BN(CH3)2 adsorbate on Mo(110) | rev-vdW-DF2 | minimum adsorbate–surface B–Mo distance: 2.12 Å | minimum adsorbate–surface N–Mo distance: 2.43 Å | adsorbate B–N bond length: 1.45 Å | adsorbate N–C bond length: 1.48 Å